First-principles data

At the r²SCAN level, an O atom (bonded to 3 In and 1 Zn; 2.71 Å from the defect) at an O vacancy with one H 2.3 Å away (charge -1; as H on metal; the missing O was bonded to 1 In, 1 Ga and 1 Zn; the metals nearest to the vacant site are Ga at 1.6 Å, In at 1.8 Å, Zn at 2.6 Å, Zn at 2.9 Å and Ga at 3.4 Å) in non-crystalline In–Ga–Zn oxide with [In]:[Ga]:[Zn] = 2:1:1 (remark: not checked against measurements; a learned potential made the glass; metals trap two of the electrons, and in HSE06 such forms are almost never as stable as charge +1; without the cell's charged background, about 0.2 eV higher per unit of positive charge; with the core hole its sign may differ) shows a ΔEB(O 1s, initial state) with respect to the pristine-film O average of -0.20 eV and a defect-induced initial-state shift in the O 1s binding energy of the same atom of -0.23 eV.
According to optB88-vdW on rev-vdW-DF2 geometries, an ordered monolayer of the thiol C6H6S (R-SH → RS* + ½ H2, R = phenyl) on bare (111)-oriented nickel surface (remark: this kind of calculation missed its lab check; at one density or more, a ring has leant over, and binds through its carbons) has a molecular areal density of lowest energy per molecule (candidates 3.21, 3.85 and 4.81) of 4.81 molecules/nm².
At the PBEsol on r2SCAN geometries level, In diffusion by exchange with a vacancy in Al₂Pt (Fm-3m) (on the Al sublattice, in a pair with one Al vacancy) (remark: not checked against measurements; activation energies built on it missed their lab check) shows a migration barrier in all three dimensions of 0.93 eV and an E_saddle,max (solute hops) − E_min (solute–vacancy pair) of 0.69 eV.
At the optB88-vdW//rev-vdW-DF2 level, the reaction CoCp2(g) + 2 SiHCl3(g) + H2(g) → CoSi(s) + SiCl4(g) + 2 CpH(g) + 2 HCl(g) (remark: this method missed its lab check, putting depositions too far uphill) shows a reaction energy (electronic) of 0.19 eV, a reaction free energy at 200 °C with each gas at 1 bar of -0.31 eV, a reaction free energy at 300 °C with each gas at 1 bar of -0.44 eV and a reaction free energy at 400 °C with each gas at 1 bar of -0.55 eV.
At the r2SCAN ΔSCF on r2SCAN+rVV10 geometries level, an O atom (bonded to C, and to La of the surface; accepting an H bond from O) of intact adsorbed HCOOH on hydroxylated (0001) slab of hexagonal La₂O₃ (OH coverage: 10.0 nm⁻²) (adsorbed at an areal density of 0.83/nm²) (remark: its lab check passed, but had no case like this; one of several forms of this termination; the surface is metastable, as it has a lower form; the substrate's O line converged slowly; at best metastable, as a reacted form is lower; a bond of the surface opens; a little less sure, as it converged slowly) shows a XPS chemical shift of O 1s from the substrate component of 2.37 eV and a final-state relaxation term in BE(O 1s) − BE(substrate O 1s) of 1.52 eV.
According to r2SCAN + Landauer transport, Sc at the Σ5 (001) twist grain boundary in bcc Mo (substituting for Mo, 1.01 solute atoms per nm²) (remark: this method missed its lab check on pure metals' clean boundaries; may not be converged) has a ΔRA relative to the clean boundary of 0.030 fΩ m², an areal resistance of 1.14 fΩ m², a 1 − T̄ (T̄ = mean electron transmission probability) of 58.5 % and a Landauer conductance per unit area of 0.5125 ×10¹⁵ S/m².
At the ωB97X-D3(BJ) level, the abstraction reaction HfF₄ + GeH₃ → HfF₃ + GeH₃F in the gas phase shows a Δ‡S at 298 K and 1 bar (doublet PES, referenced to separated reactants) of -134.0 J/(mol K) and a change in zero-point energy on going from the free reactants to the doublet transition state of 9.2 kJ mol⁻¹.
At the RPBE level, Ti diffusion in fcc Cu (bulk) (remark: the same calculation in r2SCAN missed its lab check) shows an activation energy of diffusion, Ea, with any defect formation energy included of 1.62 eV.
According to HSE06, the Coᵢ-Ga_Si complex in diamond cubic Si (charge 0, spin 1, about C3v symmetry, nucleus: Si with 4 Si at 2.35 to 2.36 Å, 4.49 Å from the atom with the most spin, mean of 6 alike) (remark: the isotropic part lacks core polarization) has an isotropic hyperfine interaction with the ²⁹Si nucleus of -4.71 MHz and an A_dip(²⁹Si) (A∥ = A_iso + 2A_dip) of -0.46 MHz.
According to r2SCAN+rVV10, the band of the bend of NH bonded to two Si (the lower in wavenumber of 2 such; 2 modes per cell) at the reacting site before the step N-H* + MoCl5 → N-MoCl4* + HCl on β-Si₃N₄(0001) with 6.0 NH₂/nm² and 6.0 NH/nm² (cell area 1.5 nm²) has a share of the assigned vibration in the band of 69 %.
At the r2SCAN+rVV10//rev-vdW-DF2 level, Ru(acac)2(CO)₂* → Ru(acac)(CO)₂* + acac* on Ru(0001) with 4.4 C₂H₅ nm⁻² preadsorbed (1.59 nm² cell, acac: acetylacetonate) (remark: the same calculation in rev-vdW-DF2 missed its lab check on clean surfaces' barriers; the layer rearranges into a higher form than its reference, and a lower one may exist; the search may have missed a lower arrangement of the layer; a lower path may have been missed; any barrier to entering the layer is left out) shows a transition-state energy relative to the gas-phase reactant of -0.39 eV.
At the ωB97M-V/SMD//B3LYP-D4 with 12 explicit outer waters level, aqueous [TaO(OH)₄(H₂O)]⁻ + C₆H₆O₃ ⇌ [TaO(C₆H₅O₃)(OH)₃]⁻ + 2 H₂O (ligand, in any protonation state: maltolate) (remark: not checked against measurements, and ωB97M-V/SMD's mean absolute error on binding constants is 2.5 log units) shows a decimal logarithm of the equilibrium constant K at 25 °C of 7.9 and a standard molar Gibbs energy of reaction at 25 °C of -45.0 kJ mol⁻¹.